First-principles data

| Compound | Symmetry | Method | Formation energy [eV per atom] |
|---|---|---|---|
| Ba2CaF6 | Immm, #71 | MS0 | -3.97 |
| Hg4CdS5 | I-4m2 | LDA | -0.32 |